Simulation summary

| compound | symmetry | case | theory | remark | result |
|---|---|---|---|---|---|
| Si | Fd-3m | recoiling Si atom, bonded to 4 Si, 144-atom cell at 0 K, kicked along [-1 -0.48 0.9], 16° from pointing at a bonded neighbour, on a line that passes 0.7 Å from the Si atom 2.3 Å ahead, one trajectory after a recoil of 14.3 eV | PBEsol on r²SCAN geometries | not checked against measurements | maximum potential energy along the trajectory relative to the perfect crystal 10.39 eV |
| Si$_3$N$_4$ | - | Si knock-on, β-Si3N4 structure, bonded to 4 N, 182-atom cell at 0 K, kicked along [-0.23 -0.31 0.54 1], 41° from pointing at a bonded neighbour, on a line that passes 0.8 Å from the N atom 3.8 Å ahead, one trajectory after a recoil of 56.3 eV | HSE06 on r²SCAN geometries | not checked against measurements | maximum potential energy along the trajectory relative to the perfect crystal 41.87 eV |
| cubic MgO | Fm$\bar{3}$m | Mg knock-on, bonded to 6 O, 184-atom cell at 0 K, kicked about 3° off [100], 3° from pointing at a bonded neighbour, on a line that passes 0.1 Å from the O atom 2.1 Å ahead, one trajectory after a recoil of 117 eV | HSE06 on r²SCAN geometries | not checked against measurements | maximum potential energy along the trajectory relative to the perfect crystal 69.13 eV |
| HfO$_2$ | - | O knock-on, monoclinic baddeleyite structure, axes a < b < c, β = 99°, bonded to 4 Hf, 192-atom cell at 0 K, kicked along [0.17 -1 0.28], 30° from pointing at a bonded neighbour, on a line that passes 1.1 Å from the Hf atom 1.9 Å ahead, one trajectory after a recoil of 35.7 eV | r²SCAN molecular dynamics | - | potential energy relative to the perfect crystal at 2.71 fs 3.58 eV; potential energy relative to the perfect crystal at 3.81 fs 8.03 eV; potential energy relative to the perfect crystal at 5.53 fs 17.24 eV; potential energy relative to the perfect crystal at 8.27 fs 17.29 eV; potential energy relative to the perfect crystal at 12.26 fs 12.32 eV; potential energy relative to the perfect crystal at 19.14 fs 17.45 eV |
| SiGe | F-43m | recoiling Ge atom, bonded to 4 Si, 144-atom cell at 0 K, kicked about 3° off [110], 33° from pointing at a bonded neighbour, on a line that passes 0.2 Å from the Ge atom 3.9 Å ahead, one trajectory after a recoil of 27.1 eV | HSE06 on r²SCAN geometries | not checked against measurements | maximum potential energy along the trajectory relative to the perfect crystal 21.83 eV |
| hexagonal AlN | P6$_3$mc | Al knock-on, wurtzite structure, bonded to 4 N, 192-atom cell at 0 K, kicked along [0.78 0.11 -0.89 -1], 52° from pointing at a bonded neighbour, on a line that passes 1.0 Å from the Al atom 4.2 Å ahead, one trajectory after a recoil of 42.8 eV | RPBE on r²SCAN geometries | not checked against measurements | maximum potential energy along the trajectory relative to the perfect crystal 31.24 eV |
| Al2O3 | - | recoiling Al atom, corundum structure, bonded to 6 O, 190-atom cell at 0 K, kicked along [1 -0.12 -0.88 -0.05], 38° from pointing at a bonded neighbour, on a line that passes 0.8 Å from the Al atom 2.7 Å ahead, one trajectory after a recoil of 81 eV | r²SCAN molecular dynamics | - | potential energy relative to the perfect crystal at 36.03 fs 48.14 eV; potential energy relative to the perfect crystal at 53.93 fs 54.73 eV; potential energy relative to the perfect crystal at 81.34 fs 49.17 eV; potential energy relative to the perfect crystal at 121.72 fs 44.98 eV; potential energy relative to the perfect crystal at 180.77 fs 39.79 eV; potential energy relative to the perfect crystal at 271.66 fs 30.49 eV |
| GaAs | F-43m | recoiling As atom, bonded to 4 Ga, 144-atom cell at 0 K, kicked about 3° off [100], 52° from pointing at a bonded neighbour, on a line that passes 1.9 Å from the Ga atom 4.3 Å ahead, one trajectory after a recoil of 13.1 eV | HSE06 on r²SCAN geometries | not checked against measurements | maximum potential energy along the trajectory relative to the perfect crystal 11.43 eV |
| C | Fd-3m | recoiling C atom, bonded to 4 C, 184-atom cell at 0 K, kicked along [-1 -0.48 0.9], 16° from pointing at a bonded neighbour, on a line that passes 0.4 Å from the C atom 1.5 Å ahead, one trajectory after a recoil of 56.3 eV | r2SCAN | not checked against measurements | maximum potential energy along the trajectory relative to the perfect crystal 45.47 eV |
| SiC | F-43m | recoiling C atom, bonded to 4 Si, 184-atom cell at 0 K, kicked along [0.32 -0.48 1], 26° from pointing at a bonded neighbour, on a line that passes 0.8 Å from the Si atom 1.7 Å ahead, one trajectory after a recoil of 39.1 eV | r²SCAN molecular dynamics | - | potential energy relative to the perfect crystal at 24.53 fs 22.73 eV; potential energy relative to the perfect crystal at 36.09 fs 27.60 eV; potential energy relative to the perfect crystal at 53.63 fs 29.20 eV; potential energy relative to the perfect crystal at 81.19 fs 21.94 eV; potential energy relative to the perfect crystal at 121.27 fs 24.20 eV; potential energy relative to the perfect crystal at 182.28 fs 22.70 eV |
| SiO$_2$ | - | O knock-on, α-quartz structure, bonded to 2 Si, 180-atom cell at 0 K, kicked along [-0.02 0.02 0.01 -1], 43° from pointing at a bonded neighbour, on a line that passes 1.1 Å from the Si atom 1.2 Å ahead, one trajectory after a recoil of 22.6 eV | r²SCAN molecular dynamics | - | potential energy relative to the perfect crystal at 313.57 fs 12.44 eV |